crystal, symmetry, case, functional, remark, result
Au, "Fm-3m, no. 225", "Mn solute substituting for Au at the 60° dislocation with Burgers vector 1/2⟨110⟩, b = 1/2⟨110⟩, line direction ⟨110⟩, slip plane (111), defect spacing of 8.7 Å along the line", DFT (PBEsol), -, Mn nearest-neighbour distance at the dislocation core 2.77 angstrom; net charge of Mn at the dislocation core from Löwdin population analysis 0.51 e; Hirshfeld magnetic moment of Mn at the dislocation core 3.97 μ_B; separation between the most favourable binding site and the centre of the dislocation core 6.4 angstrom; ΔV/V (Voronoi) of its most favorable site in the clean core -0.7 %
HF2⁻-induced Si–N scission of Si(OSiH3)2(NH2)-NHSiH3 (SiON cluster model) in water, -, "3 added explicit waters, c(etchant) = 1 mol/L, along the associative path", ωB97M-V/SMD//B3LYP-D4, this method missed its lab check, "electronic energy of INT3 (adduct) relative to the separated reactants -88.4 kJ/mol; ΔE_elec(separated reactants → TS4, H transfer) -68.8 kJ/mol; ΔEel for separated reactants → Int4 (adduct) -78.5 kJ/mol; electronic energy of TS5 (Si–N bond cleavage) relative to the separated reactants -71.9 kJ/mol; electronic energy ΔE of the product complex referenced to the free reactants -131.3 kJ/mol"
In-Zn-O in the amorphous phase (In:Zn at. ratio 1:1), -, "O atom (neighbours Zn at 1.91 Å (which has 4 O), Zn at 1.93 Å (3 O), In at 2.19 Å (5 O), In at 2.41 Å (6 O); 3.43 Å from the defect) at an O vacancy (charge +2; the missing O was bonded to 2 In and 1 Zn; nearest metals In at 2.0 Å, In at 2.1 Å, Zn at 2.8 Å, Zn at 3.3 Å and Zn at 3.5 Å)", DFT (r2SCAN), such values missed their lab check; a learned potential made the glass, ¹⁷O quadrupole coupling constant (C_Q) 2.77 MHz; quadrupole asymmetry parameter η 0.31
amorphous form of AlF3, -, "reaction Al* + 3 F* + H(Me2amd)(g) → Al vacancy + AlF2(Me2amd)(g) + HF(g) (Me2amd = N,N'-dimethylacetamidinate) at a top Al atom (originally bonded to 5 F), cell area 1.39 nm²", r2SCAN+rVV10, this method missed its lab check on which materials etch; one site of one small amorphous model, overall ΔE per removed atom 3.98 eV
freestanding 2-cation-layer (-201) slab cleaved from bulk C2/m β-Ga2O3, -, "clean slab, indexed to a 12.2 × 3.0 × 5.8 Å bulk cell", r2SCAN+rVV10, "not checked against measurements; the film left that phase as it relaxed, and what it became depends on the search", excess stress per surface in the direction of the 3.04 Å cell edge (positive values tensile) 1.63 N/m; excess stress per surface transverse to the 3.04 Å cell edge (positive values tensile) -0.81 N/m; magnitude of the shear component of the excess stress per face along the 3.04 Å axis 0.00 N/m
clean Co(0001), -, "reaction [C2H3O2]* + MoCl5 → Cl* + [C2H3O2]MoCl4* at a full inhibitor layer of acetic acid (bound by AcOH → C2H3O2* + ½ H2; 6.8 per nm²), supercell area of 1.47 nm²", optB88-vdW//r2SCAN+rVV10, "not checked against measurements; a chelated product may be lower; a product has no bond to the surface, and might desorb", reaction energy from the separated reactants to the adsorbed products -1.83 eV
reduced-density amorphous InGaZnO4 (ρ = 5.24 g cm⁻³), -, "O atom (of a hydroxyl; neighbours In at 2.11 Å (which has 5 O), Zn at 2.17 Å (4 O), Zn at 2.19 Å (4 O); H at 0.973 Å; 0.97 Å from the defect) at interstitial H (charge +1; as a hydroxyl; nearest metals In at 2.6 Å, Zn at 2.7 Å, Zn at 2.7 Å, Zn at 2.7 Å and Ga at 3.3 Å), broadening of 1 eV, energy axis shifted so the ZnO peak matches experiment", r2SCAN with a full core hole, such values missed their lab check; a learned potential made the glass, "E_onset (O K-edge, σ = 0.25 Mb) 533.44 eV; O K-edge absorption centroid position in the 528–548 eV window 539.12 eV; O K-edge XANES peak energy (peak 1 of 2) 536.8 eV; absorption peak position E_peak at the O K edge (peak 2 of 2) 545.5 eV"
ring-opening step cyclo[C(CC)CCHCHCH]* → CCHCHCHCCC* on Al/Co-terminated CoAl(110), -, -, r2SCAN+rVV10//rev-vdW-DF2, the same calculation in rev-vdW-DF2 missed its lab check; the slab's lower magnetic state isn't used, activation barrier relative to the adsorbed reactant 0.93 eV
OSG network (SiCOH) of composition Si22C22O33H66 with as many CH3 groups as silicon atoms, -, "one Ar atom, single-cell bottleneck, center-to-nearest-atom distance 1.78 Å in the pristine glass, closest approach 2.56 Å between Ar and H", r2SCAN+rVV10, not checked against measurements; the glass is a bond-switching model, "activation energy for permeation, from the gas phase to the top of the easiest path through the glass 0.44 eV; overall diffusion barrier along the optimal minimum-energy path (MEP) through the glass, referenced to the lowest-energy site 0.59 eV; change in the permeation barrier due to zero-point motion 0.02 eV"
the sublimation 1/4 Mo4F20(s) → MoF5(g), -, "molecular crystal, space group C2/m, 1 formula unit per primitive cell", rev-vdW-DF2, this method missed its lab check on differences between like compounds; this functional's sublimation energies depend on the pseudopotentials, energy of sublimation in the static-lattice approximation 101.9 kJ/mol; subl. enthalpy (298 K) 96.8 kJ/mol
"ZrF4 (β polymorph), (-111) surface", -, "reaction Zr* + 4 F* + 3 SiBr4(g) → Zr vacancy + ZrFBr3(g) + 3 SiFBr3(g) at a top Zr atom (originally bonded to 6 F), cell area 1.80 nm²", HSE06-D3(BJ)//r2SCAN+rVV10, r2SCAN+rVV10 missed its lab check on which materials etch, overall ΔE per removed atom 1.54 eV
gas-phase reaction between GeCl4 and SiF2 yielding the insertion product GeCl3SiClF2, -, -, transition-state theory with Eckart tunneling on PBE0-D3(BJ)//ωB97X-D3(BJ), the same calculation in ωB97M-V missed its lab check on rates; may be far slower at low pressure, "log10 rate constant (cm3 molecule-1 s-1, 100 °C, high-P limit) -19.1; log10 rate constant (cm3 molecule-1 s-1, 200 °C, high-P limit) -18.1; log10 rate constant (cm3 molecule-1 s-1, 300 °C, high-P limit) -17.4; log10 rate constant (cm3 molecule-1 s-1, 400 °C, high-P limit) -16.9"
gaseous HfCpMe2, -, name: (cyclopentadienyl)dimethylhafnium, binary-encounter-Bethe (BEB) theory on Hartree-Fock orbitals with an ωB97M-V threshold, not checked against measurements; Hartree-Fock's electronic state may differ from DFT's, ionization rate constant Kiz for Maxwellian electrons at Te = 2 eV 1.6e-15 m³/s; ionization rate constant Kiz for Maxwellian electrons at Te = 3 eV 8.1e-15 m³/s; ionization rate constant Kiz for Maxwellian electrons at Te = 5 eV 3.9e-14 m³/s; ionization rate constant Kiz for Maxwellian electrons at Te = 10 eV 1.7e-13 m³/s
gas-phase electron-impact dissociative ionization e + YFCl2 → YCl2⁺ + F + 2e, -, -, ωB97M-V//ωB97X-D3(BJ), not checked against measurements, thermodynamic threshold energy at 0 K 13.39 eV
"Hf(NEtMe)4 adsorbed on fluorinated α-Al2O3(0001), with 15.3 bridging F per nm²", -, "undissociated, 0.73 molecules/nm²", ωB97M-V//r2SCAN+rVV10, not checked against measurements, "adsorption energy, defined as E(adsorbate/surface) − E(surface) − E(free adsorbate) -0.80 eV"
aqueous cleavage of the Si-O bond of SiF2-O in the ring SiF2O(SiH2O) (a cluster model of strained SiO2) by water, -, "microsolvated by 3 additional waters, in pure water, associative channel", r2SCAN-D4/SMD//B3LYP-D4, this method missed its lab check, "complexation free energy at 25 °C (reactant complex minus separated reactants) 23.0 kJ/mol; ΔG of the first intermediate (adduct) vs. separated reactants at 25 °C -42.4 kJ/mol; Gibbs free energy of the second intermediate (adduct) relative to the separated reactants at 25 °C -49.2 kJ/mol; relative Gibbs energy of the post-reaction complex (25 °C, separated reactants as zero) -119.3 kJ/mol"